First-principles data

Q: What does HSE06 give for chalcopyrite GaCuTe$_2$ (-3% uniaxial strain parallel to [110])?
A: The calculated band gap is 1.25 eV.
In experiments on unstrained GaCuTe2 (chalcopyrite, I-42d), the band gap is 1.24 eV.

Q: What does r2SCAN+D3(BJ) give for ZrS2 (C2/m)?
A: The calculated band gap is 1.13 eV.
Experimentally, ZrS2 (phase not stated) has a band gap of 1.68 eV (indirect).

Q: What does HSE06 give for Cu2CdSnS2Se2 (Fmm2) (on the lattice of Cu2CdGeS2Se2)?
A: The calculated band gap is 0.99 eV.

Q: What does HSE06 give for rubidium strontium thallium iodide (RbSr$_2$TlI$_6$) (R3, no. 146)?
A: The calculated band gap is 4.65 eV.

Q: What does HSE06+D3(BJ) give for TiZrPSe$_2$ (P2/m, no. 10)?
A: The calculated band gap is 0.00 eV.

Task: estimate the HSE06 result for ordered Ca$_2$SiSe$_{3.5}$S$_{0.5}$ (Pm, no. 6) (under biaxial strain of +0.8% in the (100) plane).
Answer: calculated band gap 3.37 eV

Q: What does r2SCAN+rVV10 give for lithium iron hafnium oxide (LiFeHf$_2$O$_6$) (R3, no. 146) (fixed LiFeTi$_2$O$_6$ cell)?
A: The calculated band gap is 1.78 eV.

Q: What does HSE06 give for potassium silver fluoride (KAgF$_6$) (R$\bar{3}$m, no. 166) (external pressure of 3 GPa)?
A: The calculated band gap is 3.31 eV.